Simulation summary

We ran DFT (r2SCAN) on Sc4BiAsSe2 in P2/m and found that its intensity reflection coefficient at 450 nm is 35 %, its intensity reflection coefficient at 550 nm is 34 %, its intensity reflection coefficient at 633 nm is 34 % and its intensity reflection coefficient at 650 nm is 34 %.
When KCuPuSe3 in Cmcm is calculated with r²SCAN+rVV10, the K 3p orbital occupancy per atom is 6.0, the occupied K 3p band center relative to the valence band maximum is -13.73 eV, the Cu 3d orbital occupancy per atom is 9.7, the occupied Cu 3d band center relative to the valence band maximum is -2.10 eV, the Pu 6d orbital occupancy per atom is 2.5 and the Pu 5f orbital occupancy per atom is 5.1.
We ran DFT (r2SCAN) on ZrNiP2 in Pnma and found that its imaginary part of the interband dielectric function at 0.5 eV is 50, its imaginary part of the interband dielectric function at 0.75 eV is 42, its imaginary part of the interband dielectric function at 1 eV is 28, its imaginary part of the interband dielectric function at 1.25 eV is 22, its imaginary part of the interband dielectric function at 1.5 eV is 20 and its imaginary part of the interband dielectric function at 2 eV is 18.
We ran r²SCAN + spin-orbit coupling on C16H26Cl2N2O16 in P-1 and found that its SOC-induced valence-band spin splitting is 0.00 meV, its linear-in-k valence-band spin-splitting parameter is 0.00 eV Å, its spin splitting Δ_CB is 0.00 meV and its SOC-induced spin-splitting parameter α (conduction band) is 0.00 eV Å.
When BaMgMo2O8 in P-3m1 is calculated with DFT (r2SCAN), the in-plane (ab) hole effective mass is 2.4 m_e.
When CaAlSiO4F in C2/c is calculated with DFT (r2SCAN), the mean Bader charge on calcium atoms is 1.64 e, the mean Bader charge on aluminum atoms is 2.62 e, the mean Bader charge on silicon atoms is 3.32 e, the mean Bader charge on oxygen atoms is -1.67 e and the mean Bader charge on fluorine atoms is -0.91 e.
We ran DFT (r2SCAN) on Ag4Au5 in I4/mmm and found that its Ag 4d PDOS at E_F (states/eV/Ag atom) is 0.042 and its Au 5d PDOS at E_F (states/eV/Au atom) is 0.085.
We ran DFT (r2SCAN) on La2HfN2Se2 in I4/mmm and found that its NN Hf–N separation is 2.14 Å, its NN Hf–Se separation is 2.73 Å and its NN La–N separation is 2.76 Å.
We ran DFT (r2SCAN) on Y4InSi in P21/m and found that its average Bader volume of Y is 20.5 Å³, its average Bader volume of In is 44.7 Å³ and its average Bader volume of Si is 35.6 Å³.
We ran DFT (r2SCAN) on NaEuPO4 in Cmcm and found that its magnetisation μ_0M is 0.83 T.
We ran r²SCAN+U+rVV10 on LiTi2Br8 in C2/m and found that its magnetisation μ_0M is 0.033 T and its spin polarization at the Fermi level is 100 %.
When BaOsTeO6 in P312 is calculated with DFT (r2SCAN), the Te 5p orbital occupancy per atom is 1.3, the occupied Te 5p band center relative to the valence band maximum is -7.65 eV, the O 2p orbital occupancy per atom is 4.9 and the occupied O 2p band center relative to the valence band maximum is -4.97 eV.
We ran DFT (r2SCAN) on Hf2Ti3Sb2 in C2/m and found that its NN Ti–Sb separation is 2.76 Å and its NN Hf–Sb separation is 2.97 Å.
We ran r²SCAN+rVV10 on Cu3ZrTe4 in P-43m and found that its volume is 26.1 Å³/atom.
We ran DFT (r2SCAN) on Mg3Zr2Pt2 in R-3m and found that its average imaginary part of the interband relative permittivity (800–2500 nm) is 28.
When AgInSnSe4 in I-4 is calculated with r²SCAN+rVV10 shifted to the HSE06 gap, the ordinary-ray index of refraction at a wavelength of 589 nm is 3.15 and the refractive index along the c axis at 589 nm is 3.17.